DFT results

trigonal intermetallic Ti3PtZn2 (P-3m1) by r2SCAN -> resistivity times mean free path, ρλ (along c) 11.09 10⁻¹⁶ Ω m²